First-principles data

Compound & Functional & Remark & E^f[D^0] at the Mo-rich limit, with hcp Mg as the Mg reservoir [eV] & E^f[D^0] at the S-rich limit, with hcp Mg as the Mg reservoir [eV] \\
\hline
Mg_Mo in free-standing monolayer 2H-MoS2 & r²SCAN+rVV10 & a lower bound, as the guest's own compounds aren't counted; not checked against measurements & 3.59 & 0.81 \\